DFT-r2SCAN run on Fe3Sc2Si (space group P6_3/mmc) finished: magnetic moment per atom = 0.00 μB/atom
DFT-r2SCAN run on ZnCd2Te2Se (space group Cmc2_1) finished: shear modulus μ = 17 GPa, modulus of elasticity in tension = 46 GPa
DFT-HSE06 run on SnGeTe2 (space group R-3m) finished: theoretical VBM–CBM gap = 0.43 eV
DFT-r2SCAN run on CoV8 (space group R-3), (0001) slab finished: specific surface energy = 2.58 J m⁻²
r2SCAN+rVV10 run on ZrSe3 (space group P2_1/m) finished: crystal density = 5.66 g/cm³, E_compound − E_competing phases = -62 meV per atom, atomisation energy per atom = 4.76 eV atom⁻¹
DFT-r2SCAN run on Al4Fe3Mn2 (space group I4/mmm) finished: K_0 = 120 GPa
DFT-r2SCAN run on Ti2Na2O5 (space group C2/m), (001) slab finished: IP = 6.02 eV
DFT-HSE06 run on Li6O(AsO4)Cl (space group F-43m) finished: theoretical min. direct gap = 5.87 eV
r2SCAN+D4 run on PuBr2Cl2 (space group Cmmm) finished: shear modulus μ = 6 GPa, modulus of elasticity in tension = 16 GPa
DFT-r2SCAN run on CoNb4Si (space group P4/mcc), (310) slab, no spin finished: vacuum work function = 4.06 eV
DFT-r2SCAN run on Al4SiC4 (space group Pnma), (011) slab finished: IP = 4.26 eV
DFT-r2SCAN run on NiRh4Si2 (space group R-3m), (01-12) surface finished: vacuum work function = 4.49 eV